## gas-phase dissociative ionization e⁻ + MoCpBr → MoBr + Cp⁺ + 2 e⁻
CCSD(T)//ωB97X-D3(BJ) results
remark: not checked against measurements; a large triples correction
thermochemical threshold energy at 0 K: 12.39 eV

## SiH3Cl adsorbed on α-quartz SiO2(0001) with 9.7 geminal silanols per nm², coverage 0.70 per nm², intact
RPBE-D3//r2SCAN+rVV10 results
remark: the same calculation in r2SCAN+rVV10 missed its lab check
adsorption energy (negative if bound): -0.25 eV